- hexagonal VSi2, (0001) surface plane, slab thickness = 4.2 Å: DFT-LDA mean density of states in a window of roughly ±0.2 eV centred on E_F 0.827 states/eV per atom
- In8TeSeS6 (Cm, no. 8), neutral In monovacancy (site 3 of 6), 32-atom supercell, referenced to the pure elements: DFT (PBE) ΔE_f 3.11 eV
- PtZn2 (Fm-3m, no. 225): AM05 mean density of states in a window of roughly ±0.4 eV centred on E_F 0.314 states/eV per atom
- WMoSe4 (C2/m), sheet, 2 layers: optB88-vdW electron affinity (EA) 4.02 eV
- CdGeZn2Sn2O8 (C2/m, no. 12): SevenNet-0 (machine-learned potential) formation energy from the elements -1.34 eV/atom
- Ga6Te3SeS2, sheet: DFT-LDA (remark: doubtful) electron affinity (EA) 3.93 eV
- Li9Ge4 (P63/mmc, no. 194): PW91 mean density of states in a window of roughly ±0.4 eV centred on E_F 0.206 states/eV per atom
- InGaAlAs3 (P3m1, no. 156), (11-20) surface plane, slab thickness = 8.3 Å: DFT (PBE) electron affinity (EA) 3.90 eV
- Al3AsP2O12 (C2, no. 5): DFT (PBEsol) formation energy from the elements -2.45 eV/atom
- rock-salt KCl (Fm-3m, no. 225), neutral K self-interstitial, supercell size: 32 atoms: DFT (PBEsol) (remark: doubtful: the moment doesn't fit the electron count, so bands are partly filled on this k-mesh) total magnetization of the cell 0.732 μ_B, maximum spin magnetic moment on a single atom 0.005 μ_B
- GaAlO3 (Cm, no. 8), neutral Ga monovacancy (6-fold site), 30-atom supercell, referenced to the pure elements: PET-OMat-S (machine-learned potential) ΔE_f 9.13 eV
- Ti2VC2N (I4mm, no. 107), (110) surface plane, slab thickness = 4.2 Å: DFT (PBEsol) surface energy σ 1.77 J m-2
- ordered In0.5Ga0.5N (P-4m2, no. 115), neutral Ga monovacancy, supercell size: 32 atoms: PBE+D3(BJ) total magnetization of the cell 3 μ_B, maximum spin magnetic moment on a single atom 0.660 μ_B
- PdNiSi2 (P21/m, no. 11), (010) surface plane, slab thickness = 6.7 Å: DFT-LDA workfunction 4.92 eV
- TlGaSeTe (P-6m2, no. 187), Te-site As, substitution level 1/8: PBE+D3(BJ) a-axis lattice constant 4.119 angstrom, c 16.48 angstrom, mean distance between the dopant and its 3 nearest neighbours 2.462 angstrom, relative change in volume per atom -2.050 %
- A15 Mo3Al, Al-site Mn, substitution level 1/8: MACE-MPA-0 (machine-learned potential) energy of substitution 1.08 eV
- Sc2GaAlN4 (P4/mmm, no. 123): SCAN theoretical E_g 0.80 eV
- hexagonal MgB2, (11-20) surface plane, slab thickness = 7.7 Å: DFT (PBE) workfunction 4.41 eV
- NbWMoSi6 (Fmm2, no. 42), neutral Si monovacancy (next to 3 Mo, 1 Nb, 5 Si and 1 W), supercell size: 27 atoms: rSCAN mean density of states in a window of roughly ±0.4 eV centred on E_F 0.354 states/eV per atom
- wurtzite AlN (P63mc), (10-10) surface, 16.2 Å film: revTPSS electron affinity (EA) 2.70 eV; vs measured: AlN (wurtzite, P63mc): electron affinity = 1.9 eV (298 K)
- CuInSSe (P3m1, no. 156): DFT (PBEsol) a-axis lattice constant 3.993 angstrom, c 6.545 angstrom, volumetric mass density 5.317 g cm⁻³, mean nearest-neighbour (NN) spacing 2.377 angstrom, mean separation ⟨d⟩ between indium and its 4 closest neighbors 2.560 angstrom
- CoNiSi4 (I41/amd, no. 141), (110) surface plane, slab thickness = 3.8 Å: DFT (PBEsol) surface energy σ 1.74 J m-2
- Ga2Al2SbAs3 (Fmm2, no. 42): PET-MAD-S 1.6 (machine-learned potential) atomic volume 24.3 Å³/atom
- zinc-blende GaP, (110) surface plane, slab thickness = 9.6 Å: PBE+D4 (remark: doubtful: it includes the strain energy of another functional's geometry) surface energy σ 1.08 J m-2; vs measured: surface energy = 1.9 J/m² (zinc-blende, (110) face)